Calculated properties

According to r2SCAN, wz-BeO with a cation-site Zn concentration of 16.7% (stress-free, one quasi-random Be40Zn8O48 cell, uniform polarization reversal through the layered hexagonal structure) (remark: the same calculation in r2SCAN+rVV10 missed its lab check; real films switch at far lower fields) has a forward intrinsic coercive field (maximum-slope estimate from the switching path) of 45.0 MV/cm and an intrinsic coercive field from the maximum slope of the switching path, backward of 45.8 MV/cm.

At the r2SCAN level, an O atom (bonded to 1 Ga and 3 Zn; 3.15 Å from the defect) at an O vacancy (charge 0; the missing O was bonded to 3 Ga; nearest metals Ga at 1.5 Å, Ga at 1.9 Å, Ga at 2.1 Å, Zn at 3.2 Å and Zn at 3.6 Å) in amorphous GaZnO_x (Ga/Zn = 1/1) (remark: such values missed their lab check; a learned potential made the glass; includes a lasting rearrangement of the glass; the sign means little, as η is near 1) shows a ¹⁷O QCC (C_Q) of -2.01 MHz and an EFG asymmetry parameter η of 0.95.

According to optB88-vdW//rev-vdW-DF2, H* on Si-terminated IrSi(011) (b < a < c) pre-covered with 5.7 F nm⁻² (1.57 nm² cell) (remark: the same calculation in rev-vdW-DF2 missed its lab check on clean surfaces; the surface itself rearranges; an adsorbed state may be short-lived; the layer has a lower arrangement that the search missed) has a formation energy with H2(g) as the reference state of -0.61 eV and a coverage-induced change in adsorption energy from the clean surface (positive if weaker) of -0.32 eV.

According to HISS, an oxygen antisite on the nitrogen site in disilicon dinitride oxide (space group Cmc2_1, orthorhombic) (net spin 0 μB at charge -1 and 1 μB at charge -2, in a metastable form at charge -2) (remark: one charge is never the lowest (negative U); this method missed its lab check) has a (-2/-1) double acceptor level above the valence band of 7.38 eV and a (-2/-1) double acceptor level below the conduction band of 0.05 eV.

At the DD-r2SCAN level, a hydrogen interstitial neighboring a tellurium dopant on an arsenic site in gallium(III) arsenide (in its lowest form at each charge) (remark: the pair may not be bound) shows a lowest principal elastic dipole moment at charge +2 and EF = Ev (positive sign: defect expands the lattice) of 11.4 eV, a second-largest principal value of the elastic dipole tensor Pij at q = +2 with the Fermi level at the valence band edge (positive sign for expansion) of 12.1 eV and a largest elastic dipole eigenvalue at charge +2, Fermi energy at the valence-band maximum (positive if the lattice expands) of 15.4 eV.

At the r2SCAN-D4/SMD//B3LYP-D4 level, the aqueous cleavage of the Si-C bond of Si(OH)2F-CH2SiH3 (a cluster model of SiC or SiCO) by NH2O⁻ (3 further explicit waters, etchant at 1 mol/L, associative path) (remark: this method missed its lab check) shows a Gibbs free energy of the reactant complex relative to the separated reactants at 25 °C of -37.5 kJ mol⁻¹, a ΔG(separated reactants → TS1) for Si-O formation with 2 H transfers at 25 °C of 22.3 kJ mol⁻¹, a Gibbs free energy of the first intermediate (adduct) relative to the separated reactants at 25 °C of -7.6 kJ mol⁻¹, a free energy of the second transition state (formation of the Si–O bond) relative to the isolated reactants at 25 °C of 50.6 kJ mol⁻¹, a ΔG(IM2) relative to isolated reactants (adduct, T = 25 °C) of 42.5 kJ mol⁻¹ and a relative Gibbs free energy G_rel of TS3 versus separated reactants, Si-C bond breaking and H transfer, 25 °C of 95.9 kJ mol⁻¹.

At the HSE06 level, Ta on C's site in Si2CN4 (space group Aea2) shows a minimum Ta–N interatomic distance in charge state -3 of 1.82 Å and a Δr(Ta) from the lattice site, q = -3 of 1.28 Å.

According to rev-vdW-DF2//r2SCAN+rVV10, the etch step NF3(g) → F (on 1 C) + NF2 (near the surface, with no covalent bond to it) (NF3 breaking its N-F bond) on bare 2×1-reconstructed diamond(100) with symmetric dimers (1.01 nm² cell) (remark: not checked against measurements; its electronic state is in doubt; r2SCAN+rVV10's magnetism here may be an artefact) has a pre-reaction adsorption energy (negative = favorable) of -0.15 eV.

At the harmonic transition-state theory on rev-vdW-DF2 level, the reaction Ru(dmbd)(CO)3* + O* → Ru(dmbd)(CO)2* + CO2* on Ru(10-15) (dmbd: 2,3-dimethylbutadiene) (remark: this method missed its lab check on barriers; the barrier may be far too high, as the path may not begin at the reactant's lowest pose; only an estimate, as no saddle converged) shows a 200 °C forward rate constant per site at unit coverages, log10(k/s⁻¹) of -1.2, a 300 °C forward rate constant per site at unit coverages, log10(k/s⁻¹) of 1.3 and a 400 °C forward rate constant per site at unit coverages, log10(k/s⁻¹) of 3.2.

According to HISS, a gallium-site vacancy neighboring a sulfur dopant on an oxygen site in beta-gallia (on the Ga site with 4 O neighbours at a mean 1.84 Å and the O site with 4 Ga neighbours at a mean 2.01 Å, net spin 1 μB at charge +2 and 0 μB at charge +1, in a metastable form at charge +2 and +1) (remark: it has rearranged away from the named sites; one charge is never the lowest (negative U); the same atoms are lower as another defect) has a configuration-coordinate difference ΔQ between the q = +2 and q = +1 equilibrium geometries of 2.93 amu^½ Å and a largest single-atom relaxation between charge states +2 and +1 of 0.19 Å.

At the r2SCAN level, Cl on S's site next to Nb on Mo's site in 2H-MoS2 (space group P63/mmc) (2H polytype, at the measured lattice, charge 0) (remark: such values missed their lab check, which had only other elements) shows an initial-state EB(defective) − EB(pristine) for S 2p, averaged over 2 atoms 4.1 Å from the defect center of 0.06 eV and an initial-state EB(defective) − EB(pristine) for Mo 3d, averaged over 2 atoms 4.1 Å from the defect center of -0.12 eV.

At the HSE06 on r2SCAN geometries level, an O atom (bonded to 1 Ga and 2 Zn; 3.45 Å from the defect) at an O vacancy (charge 0; the missing O was bonded to 2 Ga and 1 Zn; nearest metals Ga at 1.5 Å, Ga at 1.7 Å, Zn at 2.6 Å, Zn at 3.2 Å and Ga at 3.6 Å) in amorphous GaZnO_x (Ga/Zn = 2/1) (remark: such values missed their lab check; a learned potential made the glass) shows a ¹⁷O QCC (C_Q) of 5.12 MHz.

According to r2SCAN ΔSCF on r2SCAN+rVV10 geometries, an As atom (bonded to 4 Ta of the surface) of reacted AsH3 (split into As (on Ta) and 3 × H (on Ta)) on bare Ta(110) (coverage 0.81 per nm²) (remark: its lab check passed, but had no case like this; its calibration, in a metal, may not carry over; other products may be lower) has an As 3d5/2 core-level binding energy relative to EF (calibrated against one experimental peak) of 39.66 eV.

According to optB88-vdW on rev-vdW-DF2 geometries, an ordered monolayer of the carboxylic acid C12H22O2 (R-COOH → RCOO* + ½ H2, R = undec-10-enyl) on unmodified aluminum (111) (4.84 molecules per nm², 1 per cell) (remark: this kind of calculation missed its lab check; such changes were mostly too negative; noisy by about 0.05 eV; a thicker slab binds a little more weakly) has a work function change upon coating of -1.33 eV.

According to LDA, a parallel bilayer of CdI2-type ZnBr2 on ZrS2 in AbC BcA stacking (sites lettered from the bottom, anions in capitals, strained to a common lattice) (remark: not checked against measurements) has a VB edge position relative to E_vac on the upper side of -6.462 eV and an E_CBM − E_vac (top side) of -5.470 eV.

According to RPBE//rev-vdW-DF2, the surface reaction HCOOH_ads → HCO_ads + OH_ads on Mo(321) with an I precoverage of 5.4 × 10¹⁴ atoms/cm² (1.11 nm² cell) (remark: the layer rearranges into a higher form than its reference, and a lower one may exist) has a reverse activation barrier from the separately adsorbed products of 2.03 eV and a difference in gas-referenced transition-state energy between the covered and clean surfaces (covered − clean) of 1.80 eV.

At the PBEsol on r2SCAN geometries level, Ga on Nb's site in NbN (space group P-6m2) (rich limits set by the pure elements or spontaneous vacancies, ignoring other compounds) (remark: not checked against measurements) shows a Ga impurity formation energy in the Nb-rich limit, referenced to bulk Ga of 4.01 eV and a Ga impurity formation energy in the N-rich limit, referenced to bulk Ga of 1.35 eV.

At the harmonic transition-state theory on rev-vdW-DF2 level, the reaction MoH2Cp2* → MoH2(cyclo[CCHCHCHCH])(Cp)* + H* on Si-terminated tetragonal MoSi2(112) precovered with 6.1 Cl per nm² (1.65 nm² cell) (remark: this method missed its lab check on clean surfaces' barriers; the surface itself rearranges; includes a transfer of charge that depends on the cell, and is probably overstated; the layer rearranges into a higher form than its reference, and a lower one may exist; the search may have missed a lower arrangement of the layer; may include a further rebuilding of the surface; may be too fast, as any rise to the separated fragments isn't counted) shows a log10 of the forward rate constant in s⁻¹ at 200 °C of -5.5, a log10 of the forward rate constant in s⁻¹ at 300 °C of -2.4 and a log10 of the forward rate constant in s⁻¹ at 400 °C of -0.2.

At the DD-PBE0 on HSE06 geometries level, N on O's site next to a vacancy of Al in θ-Al2O3 (space group C2/m) (charge 0, spin 1, on the Al site with 4 O at a mean 1.77 Å and the O site with 3 Al at a mean 1.83 Å, about Cs symmetry, nucleus: Al with 6 O at 1.84 to 2.02 Å, 2.64 Å from the atom with the most spin, mean of 2 alike) shows a quadrupole coupling constant CQ(²⁷Al) of 3.70 MHz and a local spin population from Voronoi analysis of 0.013 electrons.

At the r2SCAN + dilute-defect thermodynamics level, W on Si's site in WSi2 (space group I4/mmm) (remark: not checked against measurements; may not be converged with the cell's size) shows an apparent activation energy of defect formation at 300 °C in the perfectly stoichiometric compound of 5.23 eV, an effective formation energy at 300 °C with 0.2 at.% excess Si of 8.25 eV and an effective formation energy at 300 °C with 0.2 at.% excess W of 0.00 eV.

At the one-shot HSE06 on r2SCAN+rVV10 orbitals and geometries level, a polar o-phase (Pca21) HfO2 (011) film with 8 layers of metal ions and vacuum on both sides (polar axis c, with 1 × (F⁻ added on the positive face and H⁺ added on the negative face) per 37 Å² cell) (remark: not checked against measurements; the bare film is only metastable) shows an E(products) − E(reactants) per pair of charges put on the faces when the bare slab takes up HF of -3.359 eV.

According to transition-state theory on rev-vdW-DF2//r2SCAN+rVV10, the etch step (*Ge)SiI3 → *GeI + SiI2(g) (SiI2 leaving) on Ge(111), with one H on each top Ge atom (1.25 nm² cell) (remark: r2SCAN+rVV10 missed its lab check on barriers; the products lie above the transition state) has a barrier-crossing rate constant at 25 °C, expressed as log10(k/s⁻¹) of -7.1, a barrier-crossing rate constant at 250 °C, expressed as log10(k/s⁻¹) of 1.6 and a barrier-crossing rate constant at 600 °C, expressed as log10(k/s⁻¹) of 6.2.

According to r2SCAN, InSb (F-43m) with Be replacing 1.56% of the In atoms (2.3×10²⁰ cm⁻³) (periodic array of neutral dopants, at the undoped r2SCAN+rVV10 lattice, no spin-orbit coupling) (remark: not checked against measurements) has a ΔEV on doping (host-core aligned) of 0.015 eV, an unfolded spectral weight of the valence band maximum of 99 %, a Be contribution to the valence band maximum of 0.2 %, an EC(doped) − EC(undoped) with the host cores aligned of 0.030 eV, an unfolded spectral weight of the conduction band minimum of 100 % and an atom-projected weight of Be at the conduction band edge EC of 0.4 %.

According to RPBE//rev-vdW-DF2, the reaction MoH2Cp2* → MoHCp2* + H* on Si-terminated Mo5Si3(110) (remark: the reactant is unbound in this method, so this means little; the top lies below the separated reactants or products) has an activation energy (Ea) relative to the adsorbed reactant state of -0.17 eV.

According to HISS + transition-state theory with a kT/h prefactor, a regular Hf-O bond near the interface of an orthorhombic Hf0.5Zr0.5O2(100) film on amorphous SiO2 (0.2 Å into the orthorhombic Hf0.5Zr0.5O2 from interface 1, total charge 0, reaction: among the atoms of Hf-O + HF, a step that breaks Zr-O, Hf-O, Hf-O, Hf-O, Si-O and F-H and forms Zr-O, Hf-O, Hf-O, Si-F and O-H) (remark: one path at one site in one model; a more direct path may be much lower; an end point may not be fully relaxed; the path dips below its end; not checked against measurements) has a log10 of the ZPE-corrected reverse rate constant in s⁻¹ at 125 °C of -5.7 and a log10 of the ZPE-corrected reverse rate constant in s⁻¹ at 400 °C of 2.2.

According to binary-encounter-Bethe (BEB) theory on G0W0 levels//ωB97X-D3(BJ), gaseous SiH2(NHtBu)2 (name: bis(tert-butylamino)silane (BTBAS)) (remark: not checked against measurements) has an electron collisional ionisation rate coefficient in a Maxwellian plasma with kT_e = 2 eV of 7.5e-16 m³/s, an electron collisional ionisation rate coefficient in a Maxwellian plasma with kT_e = 3 eV of 6.2e-15 m³/s, an electron collisional ionisation rate coefficient in a Maxwellian plasma with kT_e = 5 eV of 4.2e-14 m³/s and an electron collisional ionisation rate coefficient in a Maxwellian plasma with kT_e = 10 eV of 2.2e-13 m³/s.

At the B3LYP-D4/C-PCM level, TS3 (aqueous Si–Ge cleavage by OH⁻, SiH2(GeH3)-GeH3 cluster model of SiGe) (6 further explicit waters, etchant at 1 mol/L, associative path; at this point: H transfer) shows a Si–Ge_LG distance (LG: leaving group) of 4.145 Å and an abs(ν_imag) of 1404 cm-1.

At the rev-vdW-DF2 level, the band of the Mo-Cl stretch of Cl bonded to Mo (one mode per cell) at the reacting site after the step O-H* + O-MoCl4* → (O)2MoCl3* + HCl (earlier: MoCl5 binds at O-H and loses Cl as HCl) on amorphous SiO2 with 4.1 OH per nm² (1.5 nm² cell) (remark: one small patch, and a learned potential made the glass; another conformer than in r2SCAN+rVV10; the product may have lower forms) shows an average length of the bonds undergoing the stretching vibration of 2.298 Å.

At the r2SCAN level, interstitial iodine diffusion in hafnium mononitride (space group Fm-3m, cubic) (at rest I takes a site of N and pushes that atom out, at the highest saddle for diffusion in three dimensions, I next to 4 N and 4 Hf, host N/Hf displaced off the lattice sites) shows a ħω of I (softer of two modes perpendicular to the path, fixed host) of 28 meV and a ħω of I (stiffer of two modes perpendicular to the path, fixed host) of 34 meV.

At the r2SCAN-D4/SMD//B3LYP-D4 with 12 explicit outer waters level, the dissociation of [TeO(H3SiO4)(OH)4]⁻ into [TeO2(H3SiO4)(OH)3]²⁻ and H⁺ in water (ligand, in any protonation state: silicate) (remark: the same calculation in ωB97M-V/SMD missed its lab check; the method's mean absolute error on like measurements is 2.6 log units) shows a −log₁₀ Ka (T = 25 °C) of 4.0.

At the r2SCAN level, nitrogen vacancy near the interface of (0001)-oriented GaN with HfO2 (1.5 Å into the GaN from interface 1, the Ga face, (0001), of GaN against HfO2, at a site bonded to 4 Ga, Fermi level at the VBM of GaN, against N2 molecules) (remark: one site in one model; not checked against measurements) shows a defect formation energy in charge state 0 of 3.98 eV and a defect formation energy in charge state -1 of 6.04 eV.

According to r2SCAN+rVV10, an isolated TiO2(101) slab of 6 cation layers cleaved from bulk anatase (I41/amd) (2×1 cell, bare, doped with 1 Ba for Ti and 1 O vacancy per 39 Å² cell, dopants in the middle layers) (remark: not checked against measurements) has a solution energy (taking up rock-salt BaO and giving off rutile TiO2) of 0.883 eV per Ba and an absolute change in vacuum-level offset upon doping of 0.43 eV.